DFT results

Calculations on SiH(NMe2)3 adsorbed on bare W(110) (non-dissociative adsorption, θ = 0.88 nm⁻²) with vdW-DF2 (remark: at best metastable, as a reacted form is lower in r2SCAN+rVV10) yield a shortest bond from adsorbate N to surface W of 2.42 Å.